First-principles data

Formula; Space group; System; Functional; Remark; Result
triclinic Ba4SnGe3O12; P1; under biaxial strain of +1% in the (001) plane; DFT (PBEsol); -; "hole conductivity effective mass (directional harmonic mean) 2.804 m_e; E(ε) − E(0) 0.926 meV per atom; mean biaxial stress (tension positive) 1.054 GPa"
monoclinic VMnSe5; P2_1/m; -; hybrid DFT (HSE06); -; theoretical Eg 0.00 eV
trigonal ordered SnS0.5Se1.5; P3m1; at the lattice parameters of Mo2SSe3; rev-vdW-DF2; -; theoretical Eg 0.00 eV
monoclinic AlNi2Cu5; C2/m; -; MACE-MPA-0 (machine-learned potential); -; K0 143 GPa
orthorhombic YScAl4; Pmma; -; DFT (r2SCAN); -; E_form -0.56 eV per atom
Mg2PbHg2Te5; R3m; -; DFT (PBEsol); -; theoretical Eg 0.16 eV
monoclinic FeSeO; P2_1/c; under biaxial strain of +1.2% in the (100) plane; hybrid DFT (HSE06); doubtful: the k-points may have missed a band edge, or a crossing of bands; theoretical Eg 3.03 eV
Ca2Ni3; P-3m1; -; MS-B86bl; -; E_form -0.07 eV per atom